How well do first-principles methods describe CoFe2O4 (Fd-3m)?

Density: calculated: DFT (PBE) 5.785 g/cm³; DFT (PBEsol) 6.049 g/cm³ | lab: 5300 kg/m³, or 5.3 g/cm³ (literature input to plate model); 5.29 g/cm³ (spinel, X-ray density); 5190 kg/m³, or 5.19 g/cm³; 5.27 g/cm³ (spinel, X-ray density)